Calculated properties

formula & space group & method & result \\
\hline
Ca$_{2}$Pd$_{6}$Sb & C2/m, No. 12 & r2SCAN meta-GGA & absorptive part of the interband relative permittivity at 0.5 eV 64; absorptive part of the interband relative permittivity at 0.75 eV 46; absorptive part of the interband relative permittivity at 1 eV 33; absorptive part of the interband relative permittivity at 1.25 eV 26; absorptive part of the interband relative permittivity at 1.5 eV 22; absorptive part of the interband relative permittivity at 2 eV 14 \\
Cu$_{4}$Au$_{2}$Al & Cmmm, No. 65 & r2SCAN meta-GGA & absorptive part of the interband relative permittivity at 3 eV 8.8; absorptive part of the interband relative permittivity at 5 eV 5.5 \\